We ran rVV10 on Ge substituting for Bi (site 2 of 2) in CuBi4Te7 [P-3m1] (1 in 12) and found that its density of states within about 0.4 eV of the Fermi energy is 0.548 states/eV per atom.
We ran r²SCAN on Ti-site Re in rock-salt titanium carbide (1 in 16) and found that its density of states within about 0.4 eV of the Fermi energy is 0.254 states/eV per atom.
We ran vdW-DF3-opt1 on Mg-site In in trigonal MgScPt [No. 157] (1 in 9) and found that its density of states within about 0.4 eV of the Fermi energy is 0.758 states/eV per atom.
We ran WC on a neutral In vacancy in orthorhombic indium bismuthide [No. 64] (32-atom cell) and found that its density of states within about 0.4 eV of the Fermi energy is 0.552 states/eV per atom.
We ran r²SCAN on tetragonal NbIr2Rh [No. 123] and found that its density of states within about 0.4 eV of the Fermi energy is 0.428 states/eV per atom.
When Au substituting for Rh in La2Rh3Ni [R-3m] (1 in 12) is calculated with HISS, the density of states within about 0.4 eV of the Fermi energy is 0.482 states/eV per atom.
When rhombohedral WCo4NiSi9 [No. 160] is calculated with HISS, the density of states within about 0.4 eV of the Fermi energy is 0.207 states/eV per atom.
When tetragonal Ti2NiZn5 [No. 139] is calculated with r²SCAN, the density of states within about 0.4 eV of the Fermi energy is 0.627 states/eV per atom.
When Cd substituting for Mg in MgLa2N2 [I4/mmm] (1 in 5) is calculated with GGA-PBEsol, the density of states within about 0.4 eV of the Fermi energy is 0.351 states/eV per atom.
We ran r²SCAN on Ag substituting for Ni (next to 3 Al, 1 Cu, 3 Ni and 4 Ti) in Ti2Ni3CuAl2 [P3m1] (1 in 12) and found that its density of states within about 0.4 eV of the Fermi energy is 0.521 states/eV per atom.
When Cd-site W in cubic cadmium oxide [No. 225] (1 in 16) is calculated with M11-L, the density of states within about 0.4 eV of the Fermi energy is 0.211 states/eV per atom.
We ran r2SCAN+SOC on Pt-site Ir (site 2 of 3) in tetragonal Fe2Pt5Ni3 [No. 123] (20% Ir) and found that its density of states within about 0.4 eV of the Fermi energy is 0.953 states/eV per atom, its net magnetic moment of the simulation cell (spin only) is 11.15 Bohr magnetons, its largest local magnetic moment (spin contribution) is 3.253 Bohr magnetons and its largest absolute orbital contribution to an atom's magnetic moment is 0.126 Bohr magnetons.
When a neutral Cd vacancy in tetragonal Pb2CdSnTe4 [No. 99] (32-atom cell) is calculated with r2SCAN+SOC, the density of states within about 0.4 eV of the Fermi energy is 0.382 states/eV per atom.
When γ-CuTi-type TiAg is calculated with r2SCAN+rVV10, the density of states within about 0.4 eV of the Fermi energy is 0.510 states/eV per atom.
We ran BEEF-vdW on O-site P in infinite-layer CaCuO2 (1 in 16) and found that its density of states within about 0.4 eV of the Fermi energy is 0.294 states/eV per atom.
We ran HISS on Zr-site Pb in rhombohedral Y3Zr3TaN8 [No. 166] (1 in 12) and found that its density of states within about 0.4 eV of the Fermi energy is 0.145 states/eV per atom.